Computed values

Crystal  Symmetry  System  Theory  Remark  Result
SrNiSn3  I4mm  dilute Se solute  DFT (r2SCAN)  it replaces Sn  solution enthalpy at the solid solubility limit 1.83 eV; misfit volume ΔV -0.3 Å³ per solute atom
Y2AlCrO6  P2_1/c  (10-1) surface, top layer 2 O, then O, from the bulk band edges  r²SCAN+U  -  electron affinity (EA) 1.8 eV